activated complex through which HfF4 and BCl3 exchange ligands in the gas phase to form HfClF3 and BCl2F, singlet path, step 2 of 2; ωB97X-D3(BJ); B-F distance (bond that the reaction forms) 1.43 Å; B-F Mayer bond order (bond that the reaction forms) 0.84